First-principles data

Calculations on a surface O atom (bonded to H and Zn, and to Zn of the adsorbate; donating an H bond to O; 0.6 Å above the adsorbate-free surface's top heavy atom; one of 2 alike) beside reacted ZnEt2 (split into C2H5Zn (on O) and C2H5 (on Zn)) on hydroxylated wurtzite ZnO(0001) with a bridging OH density of 5.6 × 10¹⁴ cm⁻² (surface coverage 0.92 nm⁻²) with r2SCAN ΔSCF on r2SCAN+rVV10 geometries (remark: its lab check passed, but had no case like this; the slab has an unscreened polarization field; other products may be lower) yield a final-state relaxation term in BE(O 1s) − BE(substrate O 1s) of 1.08 eV.